Within r2SCAN+U, triclinic Lu₂CoS₂O₁₄Te₂ (P1̄) (300 K) is found to have a frequency below which heat is carried in 100 nm grains (50%) of 44 cm-1 and a frequency below which heat is carried in 100 nm grains (90%) of 163 cm-1. monoclinic LaSe₂ (P2₁/c) (300 K) was studied in r2SCAN+rVV10, where its frequency below which heat is carried in 100 nm grains (50%) equals 61 cm-1 and its frequency below which heat is carried in 100 nm grains (90%) equals 130 cm-1. trigonal ordered Mg₀.₅Cd₀.₅Se₀.₅S₀.₅ (P3m1) (300 K) was studied in r2SCAN+rVV10, where its frequency below which heat is carried in 100 nm grains (50%) equals 76 cm-1 and its frequency below which heat is carried in 100 nm grains (90%) equals 170 cm-1. PdCrTiO6 (P42nm) (at 300 K) was studied in r²SCAN, where its frequency below which heat is carried in 100 nm grains (50%) equals 118 cm-1 and its frequency below which heat is carried in 100 nm grains (90%) equals 284 cm-1.